We ran r2SCAN on the B-doped Σ9 (221)[1-10] symmetric tilt grain boundary in fcc Rh (interstitial impurity, 2.31 impurity atoms per nm²) and found that its nearest-neighbor B-Rh distance (shortest) is 2.09 Å, its Q_Bader of solute B is 0.16 e and its normal expansion relative to the clean grain boundary is 0.10 Å.